DFT results

According to GGA-PBEsol, Sn4Ge9Si3 (P3m1) (+3% uniaxial strain along [0001], other dimensions held) has a strain-induced change in total energy of 8.964 meV/atom and a σ (uniaxial, tension positive) of 3.765 GPa. According to PBE+SOC, GaAlO₃ (R32, #155) (-3.6% (10-10) biaxial strain, out-of-plane dimension fixed) has a strain-induced change in total energy of 41.59 meV/atom and a mean in-plane stress (negative in compression) of -21.31 GPa. At the SevenNet-0 (machine-learned potential) level, MnFe2Ni9 (P-3m1) (+1.5% uniaxial strain along [1-100]) shows a strain-induced change in total energy of 1.338 meV/atom and a σ (uniaxial, tension positive) of 2.545 GPa. According to GFN1-xTB (tight binding), zinc-blende GaN (F-43m) (-1.5% uniaxial strain along [111]) has a strain-induced change in total energy of 1.550 meV/atom and a σ (uniaxial, tension positive) of -2.576 GPa. At the MACE-MPA-0 (machine-learned potential) level, tetragonal BaFe₂As₂ (biaxial ε∥ = -2.25%, (110) plane) shows a strain-induced change in total energy of 9.422 meV/atom and a mean in-plane stress (negative in compression) of -3.514 GPa. At the PET-OMat-S (machine-learned potential) level, cubic AlP (shear strain of +1.5% between the [110] and [001] directions) shows a strain-induced change in total energy of 0.984 meV/atom and a shearing stress (τ) of 0.958 GPa. According to rev-vdW-DF2, β-SnSe (Cmcm) (+1.6% biaxial strain in the (010) plane) has a strain-induced change in total energy of 4.895 meV/atom and a mean in-plane stress (negative in compression) of 1.806 GPa. At the PBE+D3(BJ) level, TiSn₂S₃Se₃ (P3m1, #156) (uniaxial strain ε = -0.8% along [1-100]) (remark: doubtful: the cells may differ in a second way, such as a distortion that only some of them made, so their differences needn't come from the stated change) shows a strain-induced change in total energy of 0.381 meV/atom. According to PBE+D3(BJ), 3R-MoS₂ (uniaxial strain ε = +1.2% along [11-20]) has a strain-induced change in total energy of 1.507 meV/atom and a σ (uniaxial, tension positive) of 2.463 GPa. According to GGA-PBEsol, stannite Cu2HgGeS4 (I-42m) (+1.5% uniaxial strain along [110]) has a strain-induced change in total energy of 1.079 meV/atom and a σ (uniaxial, tension positive) of 1.256 GPa. According to SevenNet-l3i5 (machine-learned potential), a nanosheet of PbFI (isotropic in-plane strain of +0.75%) has a strain-induced change in total energy of 0.489 meV/atom and an average in-plane stress (tensile positive) of 0.344 N/m. According to PET-OMat-S (machine-learned potential), ordered Hf₀.₅Ti₀.₅O₂ (C2/m, #12) (+3% (010) biaxial strain, out-of-plane dimension fixed) has a strain-induced change in total energy of 28.66 meV/atom and a mean in-plane stress (negative in compression) of 10.88 GPa. According to GGA-PBE, rhombohedral Sb (uniaxial strain ε = -0.5% along [11-20]) has a strain-induced change in total energy of 0.164 meV/atom and a σ (uniaxial, tension positive) of -0.307 GPa. At the GFN1-xTB (tight binding) level, ordered W₀.₅Mo₀.₅S₂ (P-3m1, #164) (biaxial ε∥ = +0.5%, (0001) plane) (remark: doubtful: it relaxed to a cell whose proportions differ from the given one's by over 8%) shows a strain-induced change in total energy of 0.577 meV/atom and a mean in-plane stress (negative in compression) of 1.050 GPa. According to GGA-PBE, ordered LiTa₀.₅Nb₀.₅O₃ (R-3, #148) (+3.6% (0001) biaxial strain, out-of-plane dimension fixed) has a strain-induced change in total energy of 23.24 meV/atom and a mean in-plane stress (negative in compression) of 8.972 GPa. At the PET-MAD-S 1.6 (machine-learned potential) level, ordered Ge₀.₂₅Si₀.₇₅O₂ (Cmmm, #65) (+3% (001) biaxial strain, out-of-plane dimension fixed) shows a strain-induced change in total energy of 23.14 meV/atom and a mean in-plane stress (negative in compression) of 13.73 GPa. According to PET-OMAD-S+D3(BJ) (machine-learned potential), Rb₂NaBiCl₆ (P4/mmm, #123) (biaxial ε∥ = -1%, (001) plane) has a strain-induced change in total energy of 1.411 meV/atom and a mean in-plane stress (negative in compression) of -0.759 GPa. At the GGA-PBEsol level, Na4SSe (P4/mmm) (+2% biaxial strain in the (001) plane, other dimensions held) shows a strain-induced change in total energy of 2.597 meV/atom and a mean in-plane stress (negative in compression) of 1.255 GPa. According to MACE-MPA-0 (machine-learned potential), Al₃PAs₂ (P3m1, #156) (uniaxial strain ε = -3% along [11-20]) has a strain-induced change in total energy of 6.565 meV/atom and a σ (uniaxial, tension positive) of -3.087 GPa. At the GGA-PBE level, Ag₁₁CuSn₄ (Pmm2, #25) (+2.4% (001) biaxial strain, out-of-plane dimension fixed) (remark: doubtful) shows a strain-induced change in total energy of 10.84 meV/atom. According to r2SCAN meta-GGA, Ba2Ta2O7 (Imma) (+0.75% biaxial strain in the (010) plane) has a strain-induced change in total energy of 1.193 meV/atom and a mean in-plane stress (negative in compression) of 1.890 GPa. At the AIREBO (force field) level, a nanosheet of C (uniaxial strain of -1% in the sheet plane, transverse to the shortest primitive vector) shows a strain-induced change in total energy of 2.264 meV/atom and an in-plane uniaxial stress (+ tensile, − compressive) of -2.900 N/m. According to PET-OMat-S (machine-learned potential), Nb₃Al₅ (Pmmm, #47) (biaxial ε∥ = +0.75%, (001) plane) has a strain-induced change in total energy of 1.160 meV/atom and a mean in-plane stress (negative in compression) of 1.457 GPa. According to revPBE, wurtzite InAs (P6₃mc, #186) (biaxial ε∥ = -3%, (0001) plane) has a strain-induced change in total energy of 19.53 meV/atom and a mean in-plane stress (negative in compression) of -3.432 GPa. According to rigid-ion Morse (force field), ordered Mg₀.₅Zn₀.₅O (P3m1, #156) (uniaxial strain ε = -1.5% along [1-100]) has a strain-induced change in total energy of 0.749 meV/atom and a σ (uniaxial, tension positive) of -1.329 GPa. According to r2SCAN meta-GGA, ordered Hf₀.₂₅Ti₀.₇₅N (C2/m, #12) (biaxial ε∥ = -3%, (100) plane) (remark: doubtful) has a strain-induced change in total energy of 32.82 meV/atom. At the PET-OMAD-S (machine-learned potential) level, α-Ga2O3 (R-3c) (+2.4% uniaxial strain along [11-20]) shows a strain-induced change in total energy of 4.718 meV/atom and a σ (uniaxial, tension positive) of 6.509 GPa. At the GGA-PBEsol level, Tl₂SnCl₆ (Fm-3m, #225) (biaxial ε∥ = -3.6%, (001) plane) shows a strain-induced change in total energy of 7.236 meV/atom and a mean in-plane stress (negative in compression) of -1.360 GPa. At the PET-MAD-S 1.6 (machine-learned potential) level, antifluorite Li₂Te (uniaxial strain ε = +1.5% along [001]) shows a strain-induced change in total energy of 0.673 meV/atom and a σ (uniaxial, tension positive) of 0.610 GPa. According to SevenNet-l3i5 (machine-learned potential), LiAg₂ (P2/m, #10) (+1.5% strain along the [010] axis, no transverse cell relaxation) has a strain-induced change in total energy of 0.892 meV/atom and a σ (uniaxial, tension positive) of 1.096 GPa. At the MACE-MPA-0 (machine-learned potential) level, ordered In₀.₅Ga₀.₂₅Al₀.₂₅Sb (P-4m2, #115) (biaxial ε∥ = +2.4%, (001) plane) shows a strain-induced change in total energy of 6.109 meV/atom and a mean in-plane stress (negative in compression) of 1.217 GPa. At the GFN1-xTB (tight binding) level, CaF2-type NiSi₂ (uniaxial strain ε = -2.4% along [001]) shows a strain-induced change in total energy of -0.228 meV/atom and a σ (uniaxial, tension positive) of -0.081 GPa.